Li2TiB4 in R-3m
functional: r²SCAN
net magnetic moment: 0.00 μB per atom

Cu2SiSe2S in Cmc21
functional: HSE06+D3
formation energy: -0.43 eV per atom

Ti3Te2O12 in P321
functional: r²SCAN
density: 4.72 g/cm³
energy above competing phases: 34 meV/atom
cohesive energy: 5.26 eV/atom

CdSiP2 in Pna21, orthorhombic
functional: r²SCAN+rVV10
volume: 21.1 Å³ per atom

Ba3PO2N2H in C2/c, monoclinic
functional: r²SCAN
change of the gap with temperature near 300 K at a fixed lattice, with r2SCAN's phonons: -0.865 meV/K

Mg15AlGe16CSb31 in P1, triclinic
functional: HSEsol
calculated band gap: 0.70 eV

(102) PbLa7GaAl7O24 surface in P1, triclinic
functional: r²SCAN
remark: may be polar
surface energy: 1.46 J/m²

CsLa12Zn6Ge5AsO13 in P2/m, monoclinic
functional: r²SCAN
volume: 20.1 Å³ per atom

TaMnFeSi in F-43m
functional: r²SCAN
net magnetic moment: 0.00 μB per atom

Bi2Ge2O7 in C2/m
functional: r²SCAN
binding energy of a hydrogen-like acceptor: 93.8 meV
orbital radius of a hydrogen-like acceptor: 4.2 Å
binding energy of a hydrogen-like donor: 29.5 meV
orbital radius of a hydrogen-like donor: 12.6 Å
static permittivity that screens a point charge: 19.4

KHf2S4 in P21/m, (12-2) surface
functional: r²SCAN
surface energy: 0.43 J/m²

Ca2SiSe4 in Pnma, orthorhombic
functional: r²SCAN+U ΔSCF, scaled to measurement
estimated energy of Ce³⁺'s lowest 4f-5d absorption: 2.54 eV

La2BN3 in P21/c
functional: r²SCAN
volume: 14.5 Å³ per atom

La3InO6 in Cmc21
functional: r²SCAN
bulk modulus: 119 GPa

HfVO4F in P4/n
functional: r²SCAN+rVV10
shear modulus: 44 GPa
Young's modulus: 100 GPa

KBaScPoO6 in P4/nmm, element: O, face: (1 0 0)
functional: r²SCAN
energy of a vacancy of O in a face: -0.34 eV